compound & system & method & remark & IR intensity per cell summed over both in-plane directions [km/mol] \\
\hline
α-cristobalite SiO$_2$(101) slab bearing 4.9 single silanols (≡Si-OH) per square nanometer of surface & band of the O-H stretch of hydrogen-bonded OH bonded to Si (the lower in wavenumber of 2 such; 2 modes per cell) at the reacting site after the step Ge-O-H* + HfCl4 → Ge-O-HfCl3* + HCl (earlier: GeCl4 binds at O-H and loses Cl as HCl, then H2O replaces the grafted group's Cl with OH, releasing HCl (three times)), 1.6 nm² per periodic cell & PBEsol & not checked against measurements; the product may have lower forms; rough, from few k-points & 3000 \\